First-principles data

compound	space group	case	functional	remark	surface energy [J/m²]
Br₁₈Cs₆NaPb₅ (111̄)	P1̄	-	r²SCAN+rVV10	-	0.25
O₆Pa₂Sn (001)	P1̄	-	r²SCAN+rVV10	-	0.31
HLi₂₃N₈ (0001)	P3m1	-	DFT-r2SCAN	may be polar	0.76
CsP₂Pa (0001)	R3̄m	another termination	r²SCAN+rVV10	may be polar	1.05
NiPr₂Sb₂ (105)	I4̄2d	treated as non-magnetic	r²SCAN+rVV10	-	1.20
Ir₄O₁₄Pb₃ (101̄1)	R3̄m	-	DFT-r2SCAN	-	1.11
Hf₅N₁₂Ta₃ (201̄)	Pm	-	DFT-r2SCAN	-	1.45
Ac₂KSbTe₂ (0001)	P3̄m1	-	r²SCAN+rVV10	may be polar	0.73
BeIr₂O₄ (010)	Pnma	-	DFT-r2SCAN	may be polar	1.78
tin monoxide (010)	Cmcm	-	r²SCAN+rVV10	-	0.10
Ra2Ta2O7	Cmcm	(010) surface	r²SCAN+rVV10	-	0.47
ReN2H	R3m	(01-18) surface	r²SCAN+rVV10	may be polar	2.01
B₃₆Ni₃₇ (021)	C2	treated as non-magnetic	DFT-r2SCAN	-	1.67
BaSeSn₂Y (001)	P4/nmm	-	r²SCAN+rVV10	-	0.44
Th7Ge2S6	Fm-3m	(100) surface	DFT-r2SCAN	-	0.81
AuFe₅Pt₄ (001)	P4/nmm	-	DFT-r2SCAN	-	0.87
LiNbSSe (011̄2)	R3m	-	r²SCAN+rVV10	may be polar	1.28
Li3Nb2VO6	Cmcm	(311) surface	DFT-r2SCAN	may be polar	1.95
CoCuGa₆Ni₂ (112̄1)	P3m1	treated as non-magnetic	DFT-r2SCAN	-	1.47
CdO₁₄Pb₃Ru₄ (010)	Pmna	-	DFT-r2SCAN	-	1.05
GeS2	I-42d	(110) surface	DFT-r2SCAN	-	0.49
rhodium phosphate (112)	Cmcm	-	DFT-r2SCAN	-	1.33
Zr4SnB2N2	P-6m2	(10-13) surface	DFT-PBEsol	-	1.92
Al₁₃LiNa₂Te₂₀ (11̄0)	P1	-	DFT-r2SCAN	may be polar	0.22